DFT results

Calculations on O vacancy with added N near the amorphous SiO2/amorphous InGaZnO4 interface (model 2) (0.5 angstroms inside the InGaZnO4 (amorphous) from interface 1) with r2SCAN (remark: one site in one model; one charge is only metastable; the glass itself may hold the carrier; includes a wider rearrangement of the stack; the same calculation in HSE06 missed its lab check) yield a (+1/0) charge transition level above the VBM of amorphous InGaZnO4 of -0.49 eV.
Calculations on N on O's site near the interface of amorphous Al2O3 on amorphous InGaZnO4 (6.5 Å into the amorphous InGaZnO4 from interface 1) with TASK (remark: one site in one model; the glass itself may hold the carrier; includes a wider rearrangement of the stack; the same calculation in HSE06 missed its lab check) yield a (+4/+3) charge transition level above the VBM of amorphous InGaZnO4 of 0.06 eV and a (+3/+2) charge transition level above the VBM of amorphous InGaZnO4 of 1.58 eV.
Calculations on V_O defect in the interface region of a-HfO2 on a-InGaZnO4 (at a depth of 6.4 Å in amorphous InGaZnO4 from interface 1, with 1 Ga, 2 In and 1 Zn nearest neighbors) with HISS (remark: one site in one model; one charge is only metastable; the defect moves or rebonds away from this site; not converged with the cell's size; a lower structure may be missing; the same calculation in HSE06 missed its lab check) yield a (+2/+1) charge transition level above the VBM of amorphous InGaZnO4 of 5.28 eV.